Calculated properties

⅔ H + ⅓ I on Si(111) at −1.5% strain was studied in r2SCAN, where its ionization potential (IP) equals 5.00 eV and its electron affinity χ_s equals 4.38 eV.